DFT results

copper (Cu) (Fm-3m), Pt solute atom at the (111) surface, (332) vicinal, no reconstruction, step B (close-packed, triangular microfacet), 11.7 Å terraces, Pt_ad on the terrace (fcc hollow), 1 Pt/7.6 Å of step / PBEsol (remark: converged only to about 0.04 eV) / ΔΦ relative to the clean surface: 0.00 eV